- Co2NpGe2 in No. 139: r2SCAN magnetic moment 0.00 μB/atom